DFT results

compound  space group  case  method  average volume per atom [Å³ per atom]
infinite-layer SrCuO2  P4/mmm  -  DFT-r2SCAN  13.2
tetragonal BaLa₄Y₄  I4/mmm  -  PET-OMat-S (machine-learned potential)  36.9
rhombohedral In₂Ga₅PSb₆  R3m  +3.6% [0001] uniaxial strain  DFT-r2SCAN  30.0
CaAu2GeS2Se2  C2  -2.4% biaxial strain in the (100) plane  rev-vdW-DF2  24.3
antifluorite Mg₂C  -  -1% [111] uniaxial strain  SCAN+rVV10  13.0
Ba3GeTe4  P4/mmm  -  DFT-HSE06  40.0
Cd4Te3Se  P-43m  -  DFT-PBEsol  32.3
cubic PdIn₂  Fm3̄m  -  AM05  21.4